First-principles data

ordered Mg0.6Zn0.4O [I4/mmm], (110) surface, 4.2 Å thick film / DFT-PBE (remark: doubtful: it includes the strain energy of another functional's geometry) / γ_surf 0.68 J/m2
titanium(IV) oxide-II, (001) surface, 9.8 Å thick film / DFT-PBEsol / γ_surf 1.17 J/m2; vs experimental value: TiO2 (rutile, P42/mnm): mean surface energy 2.2 J/m² (calorimetry)
YPdAl [P31m], point defect Zn_Pd (9-fold site), on 1 of 9 sublattice sites / AM05 (remark: doubtful: it includes the strain energy of another functional's geometry) / ΔE_sub 1.08 eV
Ge5Si7 [R3], Sb substituting for Ge (site 5 of 5), 1 in 10 / DFT (LDA) (remark: doubtful: it includes the strain energy of another functional's geometry) / ΔE_sub 0.99 eV